SnTiS4 (space group P2/m), nanosheet, 3-layer-thick film
functional: DFT (LDA)
remark: doubtful
average DOS within approximately ±0.2 eV of the Fermi level: 0.195 states/eV per atom

TaSSe (space group P21/m), sheet, 2 layers
functional: PBE+D3(BJ)
mean nearest-neighbor separation: 2.502 Å
height difference Δz between the highest and lowest atoms: 9.576 Å
mean layer spacing: 6.199 Å